Computed values

compound & symmetry & system & functional & remark & result \\
\hline
Cs4InVP4 & I222 & +4.5% shear strain between [010] and [100] & PBE & - & mean NN distance 2.791 angstrom; shortest P nearest-neighbour distance 2.317 angstrom; largest P–ligand distance in the first coordination shell 2.604 angstrom \\
α-Mg$_3$Bi$_2$ & P-3m1 & - & vdW-DF-C09 & - & lowest zone-center optical phonon frequency (negative if imaginary) 57.78 1/cm \\
HgZnS$_2$ & R3m & - & PBE & - & calculated band gap 0.35 eV \\
WSO$_6$ & P4/mmm & - & PBE & - & volume 12.4 Å^3/atom \\
ZnAg$_3$ & Cmmm & - & PBE & doubtful & density of states within about 0.2 eV of the Fermi energy 0.279 states/eV per atom \\
Cu2ZnPbS4 & I-42m & - & r2SCAN+D3(BJ) & doubtful: it includes the strain energy of another functional's geometry & formation enthalpy -0.52 eV per atom \\
rock-salt TiN & Fm-3m & - & PBE & - & density of states within about 0.2 eV of the Fermi energy 0.427 states/eV per atom; average v$_F$ 6.990 10⁵ m/s \\
AgV$_2$Sb$_3$ & P-4m2 & - & PET-OMat-S (machine-learned potential) & - & volume 19.8 Å^3/atom \\